Compound; Space group; measured; Functional; Bulk modulus [GPa]
Mg8ZnN6; P63/mcm, No. 193; -; r²SCAN; 121
HfCoSi; Pnma, No. 62; -; r²SCAN; 181
Pt6Si5; P21/m, No. 11; -; r²SCAN; 198
SrPbMnS4; Fdd2; -; r²SCAN+U; 36
t-hafnium dioxide; -; HfO2 (PbCl2 type, Pnma): bulk modulus = 340 GPa; r²SCAN+rVV10; 210
NaCo4B4; P42/n, No. 86; -; r²SCAN; 202
BaBe2N2; I4/mcm, No. 140; -; r²SCAN; 105
Ba2Sn2Bi; Cmmm, No. 65; -; r²SCAN; 34
Al4CO4; Cmc21; -; r²SCAN+rVV10; 139
Ti4SiN3; P63/mmc, No. 194; -; GGA-PBEsol; 235
Co2Sc2O3S2; Imm2, No. 44; -; r²SCAN; 119
Sr2CuO2Se; P4/mmm; -; r²SCAN; 80